crystal, space group, case, functional, remark, lateral strain in the [0001] direction at 12.5% elongation [%], lateral strain in the [0001] direction at 15% elongation [%], lateral strain in the [0001] direction at 17.5% elongation [%], lateral strain in the [0001] direction at 20% elongation [%], lateral strain in the [0001] direction at 22.5% elongation [%], lateral strain in the [0001] direction at 25% elongation [%]
hexagonal ZrB2 (zirconium boride), P6/mmm, "AlB2-type crystal, [2-1-10] tensile test, cell otherwise free to relax", DFT (r2SCAN), past the first instability in r2SCAN, -3.0, -3.4, -3.8, -4.2, -4.5, -4.8